Task: estimate the r2SCAN result for Mg4Zn3O7 (space group R-3m) (-3% biaxial strain in the (0001) plane, other dimensions held).
Answer: mean electron mass 0.39 electron masses

Task: estimate the AM05 result for orthorhombic perovskite magnesium metagermanate.
Answer: mean electron mass 0.39 electron masses

Task: estimate the r2SCAN result for trigonal UAs2O6 (space group #164) (remark: doubtful).
Answer: mean electron mass 3.06 electron masses

Q: What does PBEsol give for orthorhombic ScY2GaN4 (space group #65)?
A: The mean electron mass is 0.22 electron masses.

Q: What does HSE06+D3 give for tetragonal carbon diselenide (CSe2) (space group #136) (at 1.5 gigapascals) (remark: doubtful)?
A: The mean electron mass is 0.76 electron masses.

Q: What does optB88-vdW give for monoclinic PbGe2Cl6 (space group #12) (-3% [100] uniaxial strain, lateral dimensions fixed)?
A: The mean electron mass is 0.50 electron masses.

Q: What does PBEsol+D3 give for Kr (space group Fm-3m) (at 3 GPa)?
A: The mean electron mass is 0.37 electron masses.
Measurements on Kr (solid, Fm-3m) at ambient pressure find an electron mass of 0.5 m_e (from Wannier series of methyl iodide impurity, impurity absorption spectra).

Q: What does r2SCAN give for LaTaO4 (space group Cmc21) (+3% uniaxial strain along [100])?
A: The mean electron mass is 1.08 electron masses.

Q: What does MS2 give for Ba2HFBr2 (space group P-4m2)?
A: The mean electron mass is 0.56 electron masses.

Task: estimate the r2SCAN result for CuAg3Hg2Si2S8 (space group P1) (at 1.5 GPa).
Answer: mean electron mass 0.20 electron masses

Task: estimate the r2SCAN result for orthorhombic Pb3HgSe2Te2 (space group #38).
Answer: mean electron mass 0.20 electron masses

Q: What does rVV10 give for C10H18 (space group P21/c) (at 1 GPa) (remark: doubtful: two programs disagree under rVV10)?
A: The mean electron mass is 1.92 electron masses.

Q: What does mBJ give for Al2PAs (space group Pmn21) (+2.4% uniaxial strain along [010])?
A: The mean electron mass is 0.35 electron masses.

Task: estimate the rSCAN result for cubic Li4HF3 (space group #221) (-0.75% uniaxial strain parallel to [111]).
Answer: mean electron mass 1.23 electron masses

Q: What does PBEsol+D3(BJ) give for triclinic C14H12N2O4 (space group #2) (at 3 gigapascals) (remark: doubtful)?
A: The mean electron mass is 3.82 electron masses.

Q: What does r2SCAN+D3(BJ) give for rhombohedral Ti3PtS8 (space group #166)?
A: The mean electron mass is 0.32 electron masses.

Q: What does PBEsol give for orthorhombic Cu2MnI4 (space group #42) (lattice fixed to that of Cu2CoI4) (remark: doubtful)?
A: The mean electron mass is 3.19 electron masses.

Task: estimate the HSE06 result for monoclinic K2AgAuO2 (space group #12).
Answer: mean electron mass 0.73 electron masses

Q: What does HLE17 give for 1T-HfSe2 (space group P-3m1) (+1.5% uniaxial strain along [1-100]) (remark: doubtful)?
A: The mean electron mass is 0.56 electron masses.

Q: What does r2SCAN give for monoclinic Co2Ti3O8 (space group #12) (remark: doubtful)?
A: The mean electron mass is 2.22 electron masses.

Task: estimate the PBEsol result for tetragonal BaAl2HfO6 (space group #123).
Answer: mean electron mass 0.53 electron masses

Q: What does r2SCAN give for monoclinic Ca4H6BrCl (space group #12) (+3% [010] uniaxial strain, lateral dimensions fixed) (remark: doubtful)?
A: The mean electron mass is 0.62 electron masses.

Q: What does r2SCAN give for monoclinic MgSn5Se6 (space group #12)?
A: The mean electron mass is 0.19 electron masses.

Q: What does r2SCAN give for orthorhombic LaYAl2O6 (space group #44) (-1.6% uniaxial strain parallel to [100])?
A: The mean electron mass is 0.77 electron masses.

Task: estimate the PBEsol result for Hf3ZrO8 (space group P-4m2) (-2% biaxial strain in the (001) plane).
Answer: mean electron mass 1.00 electron masses

Q: What does LDA give for triclinic C4H9NO2Se (space group #2) (at 1.5 gigapascals)?
A: The mean electron mass is 2.09 electron masses.

Q: What does optB88-vdW give for alpha-ruthenocene (C10H10Ru) ([100], [001] shear strain component = +1.5%)?
A: The mean electron mass is 1.36 electron masses.

Task: estimate the SCAN+rVV10 result for rhombohedral Hg2Mg3S4Se (space group #160) ([11-20], [0001] shear strain component = +3%).
Answer: mean electron mass 0.14 electron masses

Q: What does HSE06 give for trigonal CdZn2Se2Te (space group #156) (lattice fixed to that of MgZn2Se2Te)?
A: The mean electron mass is 0.12 electron masses.

Q: What does LDA give for cubic ScAlBr6 (space group #225) (lattice fixed to that of ScGaBr6)?
A: The mean electron mass is 0.56 electron masses.

Q: What does r2SCAN+rVV10 give for trigonal Sn4TeS7 (space group #156) (+3% biaxial (0001) strain at constant perpendicular cell length)?
A: The mean electron mass is 0.48 electron masses.

Q: What does r2SCAN give for monoclinic BaScAgSe3 (space group #11) ((001) biaxial strain, ε = -0.8%)?
A: The mean electron mass is 0.54 electron masses.